Calculated properties

beta-Na2ThF6 (10-10) (slab thickness = 20.7 Å) was studied in HISS, where its theoretical electronic band gap equals 9.6 eV.

Within HSE06, ZrNb5Ir2 (space group P-4m2) is found to have a theoretical electronic band gap of 0.0 eV.

V2RhGa (100) (space group I4/mmm) (slab thickness = 6.2 Å) was studied in HSEsol, where its theoretical electronic band gap equals 0.0 eV.

PdNi4Cu4 (space group I4/mmm) was studied in PBEsol+SOC, where its theoretical electronic band gap equals 0.0 eV.

Within PBEsol, LaCuGa (10-10) (space group P-62m) (slab thickness = 12.2 Å) is found to have a theoretical electronic band gap of 0.0 eV.

The (110) surface of Fr2NaInF6 (space group Fm-3m) (12.7 Å film) was studied in r2SCAN+SOC, where its theoretical electronic band gap equals 5.6 eV.

Within HSE12, Cu2HgGeSe2Te2 (110) (space group Fmm2) (slab thickness = 14.9 Å) (remark: doubtful) is found to have a theoretical electronic band gap of 0.5 eV.

Within HISS, PdAuIn4 (101) (space group P4/mmm) (slab thickness = 14.9 Å) is found to have a theoretical electronic band gap of 0.0 eV.

Within r²SCAN, NbMo2Pt (110) (space group Ama2) (slab thickness = 4.1 Å) is found to have a theoretical electronic band gap of 0.0 eV.

WTlO4 (space group Cmmm) was studied in HSE06, where its theoretical electronic band gap equals 0.0 eV.

A film with its surfaces parallel to the (0001) planes of Sc4Ir2Si (approximately 15 Å thick, indexed in the ordered unit cell, with Hf on the outermost Sc sites) was studied in HSE06, where its theoretical electronic band gap equals 0.0 eV.

RbCrCl3 (100) (space group C2/c) (slab thickness = 12.0 Å) was studied in PBEsol+DMFT (remark: not the ground state), where its theoretical electronic band gap equals 2.3 eV.

Cs3F2Cl (10-10) (space group P-3m1) (slab thickness = 3.8 Å) was studied in HSE06, where its theoretical electronic band gap equals 5.3 eV.

Within HSE06, the (010) surface of Pb6Se5 (space group C2/m) (12.6 Å film) is found to have a theoretical electronic band gap of 0.5 eV.

Y3MnAl3Ge2 (space group P-62m) was studied in MS0 (remark: not the ground state), where its theoretical electronic band gap equals 0.0 eV.

Within HSEsol, La2YMn4Sn4 (space group Immm) (remark: not the ground state) is found to have a theoretical electronic band gap of 0.0 eV.

Within PBEsol, RuCo2Ag (11-20) (space group P3m1) (slab thickness = 7.9 Å) is found to have a theoretical electronic band gap of 0.0 eV.

Within r²SCAN, Sr5Ca2 (space group C2/m) is found to have a theoretical electronic band gap of 0.0 eV.

Within PBEsol, the (100) surface of SrZn3 (space group Pmmn) (4.3 Å film) is found to have a theoretical electronic band gap of 0.0 eV.

KIO2F2 (100) (space group Pca21) (slab thickness = 4.1 Å) was studied in r²SCAN, where its theoretical electronic band gap equals 4.8 eV.

Within LDA, MgAl2GeN4 (space group I-42m) is found to have a theoretical electronic band gap of 3.5 eV.

Measurements on bulk BaO (rocksalt, Fm-3m) find a band gap of 4.0 eV. B8 BaO (11-20) (slab thickness = 3.7 Å) was studied in HSEsol, where its theoretical electronic band gap equals 2.1 eV.

Within HSE06, PdNi2Ge2 (010) (space group Pm) (slab thickness = 9.2 Å) is found to have a theoretical electronic band gap of 0.0 eV.

Within SOGGA, a film with its surfaces parallel to the (11-20) planes of Rb2K2BeAs2 (roughly 8 angstroms thick, using the ordered phase's crystallographic axes) is found to have a theoretical electronic band gap of 0.3 eV.